Simulation summary

- Ta adatom on free-standing 1L 1H-MoS2 with a MoS6 nanopore (one Mo and all six S bonded to it absent): RPBE on r²SCAN+rVV10 geometries (remark: the same calculation in r2SCAN+rVV10 missed its lab check; the empty opening is metastable) binding strength at the deepest site, measured from the isolated atom (positive if bound) 9.30 eV, ETS − E_free atom for penetration through the sheet -8.28 eV, energy at the most stable site relative to an adatom on the pristine sheet -6.99 eV, transition-state energy of through-layer migration, adatom on the pristine layer as reference -5.97 eV
- one Co atom adsorbed on free-standing monolayer h-BN perforated by a six-atom (one-ring) hole: HSE06+rVV10 on r²SCAN+rVV10 geometries (remark: the same calculation in r2SCAN+rVV10 missed its lab check) binding strength at the deepest site, measured from the isolated atom (positive if bound) 4.38 eV, energy at the most stable site relative to an adatom on the pristine sheet -4.12 eV
- single Nb atom on free-standing graphene with a mono-H-terminated divacancy (4 rim atoms, one H each): RPBE on r²SCAN+rVV10 geometries (remark: the same calculation in r2SCAN+rVV10 missed its lab check; a lower state that displaces an atom of the sheet isn't counted) binding strength at the deepest site, measured from the isolated atom (positive if bound) 2.53 eV, energy at the most stable site relative to an adatom on the pristine sheet -1.80 eV
- single Na atom on freestanding monolayer 1H-MoS2 with one Mo and three adjacent S atoms removed from the upper face: rev-vdW-DF2 on r²SCAN+rVV10 geometries (remark: the same calculation in r2SCAN+rVV10 missed its lab check) binding strength at the deepest site, measured from the isolated atom (positive if bound) 2.27 eV, ETS − E_free atom for penetration through the sheet -0.58 eV, energy at the most stable site relative to an adatom on the pristine sheet -1.08 eV, transition-state energy of through-layer migration, adatom on the pristine layer as reference 0.61 eV
- one K atom on free-standing monolayer 1H-WS2 with one S vacancy in the upper face: RPBE on r²SCAN+rVV10 geometries (remark: the same calculation in r2SCAN+rVV10 missed its lab check) binding strength at the deepest site, measured from the isolated atom (positive if bound) 1.91 eV, ETS − E_free atom for penetration through the sheet 9.48 eV, energy at the most stable site relative to an adatom on the pristine sheet -1.17 eV, transition-state energy of through-layer migration, adatom on the pristine layer as reference 10.23 eV
- one Cr adatom on free-standing graphene with a H-saturated four-atom hole (one C and its three neighbours removed), one H per each of 6 edge atoms: r²SCAN+rVV10 (remark: this method missed its lab check) binding strength at the deepest site, measured from the isolated atom (positive if bound) 1.35 eV, adsorption energy at the most stable site relative to bulk Cr, negative if more stable than the bulk 2.39 eV, energy at the most stable site relative to an adatom on the pristine sheet -0.94 eV
- one Ag atom on free-standing graphene with a divacancy whose 4 rim atoms are replaced by N and O in turn: r²SCAN+rVV10 (remark: this method missed its lab check) binding strength at the deepest site, measured from the isolated atom (positive if bound) 1.40 eV, ETS − E_free atom for penetration through the sheet -0.09 eV, adsorption energy at the most stable site relative to bulk Ag, negative if more stable than the bulk 1.76 eV, energy relative to bulk Ag at the transition state for passing through 3.08 eV, energy at the most stable site relative to an adatom on the pristine sheet -1.12 eV, transition-state energy of through-layer migration, adatom on the pristine layer as reference 0.19 eV
- Sb adatom on free-standing graphene with a hexavacancy (one six-membered ring missing) whose 6 rim atoms are replaced by O: HSE06+rVV10 on r²SCAN+rVV10 geometries (remark: the same calculation in r2SCAN+rVV10 missed its lab check) binding strength at the deepest site, measured from the isolated atom (positive if bound) 0.21 eV, ETS − E_free atom for penetration through the sheet 1.33 eV, energy at the most stable site relative to an adatom on the pristine sheet -0.02 eV, transition-state energy of through-layer migration, adatom on the pristine layer as reference 1.53 eV
- Al [Fm-3m], F_Al–H_i pair (with F off-center), 108-site supercell, pair separation 2.66 Å, 1 common host neighbor, F coordinated by 3 Al and H by 4 Al: RPBE on rescaled r²SCAN geometries (remark: not checked against measurements; takes r2SCAN's k-mesh correction, which is too large for this functional; may include binding to the vacancy beside F; the interaction reaches far, so further shells and periodic images may matter) binding energy of the complex (positive if association is favoured) 0.021 eV
- Sn adatom on a free-standing 1H-WS2 monolayer with a nearest-neighbour S divacancy in the top layer: rev-vdW-DF2 on r²SCAN+rVV10 geometries (remark: the same calculation in r2SCAN+rVV10 missed its lab check) binding strength at the deepest site, measured from the isolated atom (positive if bound) 3.03 eV, ETS − E_free atom for penetration through the sheet 2.57 eV, energy at the most stable site relative to an adatom on the pristine sheet -2.00 eV, transition-state energy of through-layer migration, adatom on the pristine layer as reference 3.60 eV
- single K atom on suspended h-BN monolayer with a tetravacancy centred on one N whose 6 edge atoms are substituted by O: r²SCAN+rVV10 (remark: this method missed its lab check) binding strength at the deepest site, measured from the isolated atom (positive if bound) 1.03 eV, ETS − E_free atom for penetration through the sheet -0.86 eV, adsorption energy at the most stable site relative to bulk K, negative if more stable than the bulk -0.11 eV, energy relative to bulk K at the transition state for passing through 0.06 eV, energy at the most stable site relative to an adatom on the pristine sheet -0.83 eV, transition-state energy of through-layer migration, adatom on the pristine layer as reference -0.66 eV
- Cu [Fm-3m], Cl_Cu–S_Cu defect pair, separated by 4.62 Å, their lattice sites by 4.37 Å, 2 host atoms adjacent to both, 108-site supercell: DFT-r2SCAN (remark: this method missed its lab check on indium's pairs in Cu and Ag; the interaction reaches far, so further shells and periodic images may matter) binding energy of the complex (positive if association is favoured) -0.083 eV